r2SCAN ΔSCF on r2SCAN+rVV10 geometries predicts that a surface Ru atom (bonded to 6 Al and 4 Ru, and to N of the adsorbate; 0.2 Å above the adsorbate-free surface's top heavy atom) beside reacted Co(CO)3(NO) (split into C2CoNO3 (on Al and Ru) and CO (on Ru)) on clean RuAl(110) (areal coverage of 1.00 per square nanometer) (remark: its lab check passed, but had no case like this; other products may be lower) has a Ru 3d5/2 chemical shift referenced to the substrate's own Ru 3d5/2 line of 0.67 eV, a Ru 3d5/2 initial-state shift vs. the substrate line of 0.66 eV and a final-state (screening) contribution to the Ru 3d5/2 binding energy shift from the substrate line of 0.01 eV.